DFT results

formula; space group; theory; result
tetragonal Ta₂Fe₅SiB₂; P4/mbm; r2SCAN; calculated band gap 0.00 eV
tetragonal Li₂NpPuF₈; I4̄; r2SCAN+U; magnetization 0.073 T
triclinic MgMn₂(PO₄)₂F₂; P1; r2SCAN+U; "⟨q_Bader⟩(Mg) 1.79 e; ⟨q_Bader⟩(Mn) 1.98 e; ⟨q_Bader⟩(P) 3.88 e; ⟨q_Bader⟩(O) -1.50 e; ⟨q_Bader⟩(F) -0.76 e"
orthorhombic LiSmSn₂; Cmcm; r2SCAN; "intensity reflection coefficient at 450 nm 49 %; intensity reflection coefficient at 550 nm 51 %; intensity reflection coefficient at 633 nm 54 %; intensity reflection coefficient at 650 nm 54 %"
Ac5Bi2O10Cl; C2/m; r2SCAN+SOC; "spin splitting ΔEVB 0.00 meV; linear-in-k valence-band spin-splitting parameter 0.00 eV Å; conduction-electron spin splitting 0.00 meV; spin-splitting parameter α of the conduction band 0.00 eV Å"
tetragonal Rb₂PtNpO₆; I4/mmm; r2SCAN; degree of spin polarization of the current -98 %
orthorhombic SrMg₁₄VO₁₆; Pmmm; r2SCAN+U; electron band mass 0.36 m_0
L12 Pd₃Au; -; r2SCAN; magnetic moment 0.19 Bohr magnetons per atom
Pt5InTe; P4/mmm; r2SCAN; "average Bader volume of Pt 18.5 Å³; average Bader volume of In 12.7 Å³; average Bader volume of Te 18.9 Å³"
tetragonal ZrNi₅Al₂; I4/mmm; r2SCAN; "4d orbital population per Zr atom (occupied states) 3.2; zirconium 4d band centre (filled states only, Fermi level at zero) -3.20 eV; 3d orbital population per Ni atom (occupied states) 8.9; nickel 3d band centre (filled states only, Fermi level at zero) -2.33 eV; 3p orbital population per Al atom (occupied states) 2.5; aluminum 3p band centre (filled states only, Fermi level at zero) -4.57 eV"
monoclinic Cs₂SrCd₂S₄; C2/m; r2SCAN+SOC; "spin splitting ΔEVB 0.00 meV; linear-in-k valence-band spin-splitting parameter 0.00 eV Å; conduction-electron spin splitting 0.00 meV; spin-splitting parameter α of the conduction band 0.00 eV Å"
orthorhombic PbLuCuSeS₂; Cmcm; r2SCAN; "6s orbital population per Pb atom (occupied states) 2.0; centroid of the occupied Pb 6s PDOS (E_VBM = 0) -7.70 eV; 6p orbital population per Pb atom (occupied states) 1.4; 5d orbital population per Lu atom (occupied states) 2.0; 4f orbital population per Lu atom (occupied states) 14; centroid of the occupied Lu 4f PDOS (E_VBM = 0) -4.74 eV"